Computed values

PBEsol gives the (101) face of tetragonal IrZr2 (#140) (d_slab = 8.5 Å) a specific surface energy of 1.99 J m⁻².
HSE12s predicts that the (10-10) face of hexagonal Al3Ge2Hf3Pt (#189) (d_slab = 17.6 Å) (remark: doubtful: it includes the strain energy of another functional's geometry) has a specific surface energy of 1.35 J m⁻².
N12 gives the (110) face of tetragonal Ag2ScZn (#99) (d_slab = 7.0 Å) (remark: doubtful: it includes the strain energy of another functional's geometry) a specific surface energy of 1.10 J m⁻².
PBEsol predicts that the (100) face of tetragonal Ca4FeO5 (#87) (d_slab = 14.7 Å) has a specific surface energy of 0.97 J m⁻².
r2SCAN+D3(BJ) predicts that the (100) face of orthorhombic CdSeTe4Zn4 (#44) (d_slab = 4.3 Å) has a specific surface energy of 0.38 J m⁻².
WC gives the (001) face of orthorhombic Ca2MgS3 (#71) (d_slab = 11.6 Å) a specific surface energy of 1.02 J m⁻².
vdW-DF3-opt2 predicts that the (11-20) face of hexagonal CaGeZn (#187) (d_slab = 4.2 Å) (remark: doubtful: it includes the strain energy of another functional's geometry) has a specific surface energy of 1.07 J m⁻².
vdW-DF-C09 predicts that the (001) face of tetragonal RhTi2 (#139) (d_slab = 9.7 Å) (remark: doubtful: it includes the strain energy of another functional's geometry) has a specific surface energy of 3.20 J m⁻².
PET-OMat-S (machine-learned potential) predicts that the (010) face of monoclinic FeSSe (#14) (d_slab = 8.3 Å) has a specific surface energy of 0.92 J m⁻².
Experiment gives TiO2 (brookite, Pbca) a mean surface energy of 1 J/m² (calorimetry). Buckingham (force field) predicts that the (010) face of brookite titanium(IV) oxide (#61) (d_slab = 13.8 Å) has a specific surface energy of 2.18 J m⁻².
HSE06 predicts that the (10-10) surface of WRh3 (P63/mmc) (9.4 Å film) (remark: doubtful: it includes the strain energy of another functional's geometry) has a specific surface energy of 2.65 J m⁻².
PBEsol gives the (100) face of orthorhombic Al2AsP (#31) (d_slab = 3.9 Å) a specific surface energy of 0.71 J m⁻².
PBEsol predicts that the (010) face of monoclinic Cs4O4Pt (#12) (d_slab = 9.9 Å) has a specific surface energy of 0.45 J m⁻².
PBEsol gives the (110) face of cubic AuLaSn (#216) (d_slab = 9.7 Å) a specific surface energy of 1.16 J m⁻².
r2SCAN+D4 gives the (010) surface of InAl3P4 (Cm) (5.9 Å film) a specific surface energy of 1.01 J m⁻².
PET-OMat-S (machine-learned potential) gives the (110) face of tetragonal Hf4N4V (#87) (d_slab = 19.5 Å) a specific surface energy of 2.34 J m⁻².
optB88-vdW gives the (11-20) face of trigonal AsCNbZr (#164) (d_slab = 6.7 Å) (remark: doubtful: it includes the strain energy of another functional's geometry) a specific surface energy of 2.34 J m⁻².
HISS predicts that the (100) face of tetragonal RuSc2Zn4 (#129) (d_slab = 16.7 Å) (remark: doubtful: it includes the strain energy of another functional's geometry) has a specific surface energy of 1.53 J m⁻².
HSE06 predicts that the (11-20) face of rhombohedral GdKS2 (#166) (d_slab = 8.1 Å) (remark: doubtful: it includes the strain energy of another functional's geometry) has a specific surface energy of 0.69 J m⁻².
HSE06 gives the (010) face of orthorhombic ClCsF2 (#58) (d_slab = 7.6 Å) a specific surface energy of 0.07 J m⁻².
r2SCAN predicts that the (11-20) surface of Be6NiZn (R-3m) (5.5 Å film) has a specific surface energy of 1.78 J m⁻².
BLYP predicts that the (001) face of monoclinic Ag6MgPd2 (#12) (d_slab = 18.0 Å) (remark: doubtful: it includes the strain energy of another functional's geometry) has a specific surface energy of 0.63 J m⁻².
r2SCAN+rVV10 predicts that the (11-20) face of trigonal LaO6PtSb (#149) (d_slab = 10.5 Å) (remark: doubtful: it includes the strain energy of another functional's geometry) has a specific surface energy of 1.78 J m⁻².
r2SCAN predicts that the (110) surface of HfWO4 (I41md) (7.2 Å film) has a specific surface energy of 1.33 J m⁻².
PBEsol gives the (11-20) face of rhombohedral MgRh4Sb2Y (#166) (d_slab = 4.4 Å) a specific surface energy of 1.08 J m⁻².
LDA gives the (11-20) face of hexagonal dipotassium ditelluride (#194) (d_slab = 13.9 Å) (remark: doubtful: it includes the strain energy of another functional's geometry) a specific surface energy of 0.33 J m⁻².
PBEsol predicts that the (010) face of monoclinic F6Mn2Sr (#12) (d_slab = 4.1 Å) (remark: not the ground state) has a specific surface energy of 0.35 J m⁻².
PBEsol predicts that the (010) face of orthorhombic AlAu4Pd (#38) (d_slab = 4.0 Å) has a specific surface energy of 1.36 J m⁻².
HSE06 predicts that the (001) surface of BaCuGa2 (Cmcm) (7.1 Å film) (remark: doubtful: it includes the strain energy of another functional's geometry) has a specific surface energy of 0.92 J m⁻².
TM predicts that the (100) face of tetragonal HfO6Pb2Ru (#87) (d_slab = 11.3 Å) (remark: doubtful: it includes the strain energy of another functional's geometry) has a specific surface energy of 1.37 J m⁻².
Experimentally, CaF2 (Fm-3m) has a surface energy of 0.45 J/m² (298 K). LDA gives the (311) face of cubic calcium difluoride (d_slab = 6.5 Å) (remark: doubtful: it includes the strain energy of another functional's geometry) a specific surface energy of 1.03 J m⁻².
r2SCAN+rVV10 gives the (100) face of tetragonal Ni2PdTi2 (#127) (d_slab = 13.5 Å) (remark: doubtful: it includes the strain energy of another functional's geometry) a specific surface energy of 2.64 J m⁻².